{"compound": "amorphous HfO2 with 6.7 OH per nm²", "system": "reaction C2H3O2* + H2O → AcOH + OH* at a full inhibitor layer of acetic acid (bound by AcOH + OH* → C2H3O2* + H2O; 6.7 per nm²), 1.19 nm² cell", "method": "r²SCAN+rVV10", "remark": "one patch of a glass that a learned potential made", "length of the new O-Hf bond in the product [Å]": 1.95}